Computed values

We ran DFT (PBEsol) on TaNa₂RbSe₄ (100) [I4̄2m] (15.1 Å film) and found that its calculated smallest direct gap is 1.940 eV.

We ran HSEsol on Al₆CuIrTi [P4mm] and found that its density of states within about 0.4 eV of the Fermi level is 0.336 states/eV per atom.

When PtSnTiSe₆ [P312] is calculated with r2SCAN+rVV10 (remark: doubtful), the mean electron mass is 1.10 m_e.

We ran HSE12s on the (101) surface of Cr2Rh3Zn [P4/mmm] (5.7 Å film) and found that its density of states within about 0.2 eV of the Fermi level is 0.380 states/eV per atom, its spin polarisation near the Fermi level is 29.28 % and its largest spin moment on one atom is 3.648 μB.

We ran HISS on CdMgS₂ (010) [Pmc2₁] (21.1 Å film) and found that its electron affinity is 3.65 eV.

We ran MS-B86bl on TiZrCu₆Li₂Te₈ [F4̄3m] and found that its median energy of the optical transitions is 3.683 eV.

When In₄CaSr₂O₉ [R32] is calculated with DFT (PBEsol), the mean electron mass is 0.29 m_e.

We ran BEEF-vdW on Al₂Ag₂SSe₃ [C2] (remark: doubtful) and found that its hole mass (harmonic mean over directions) is 0.523 m_e.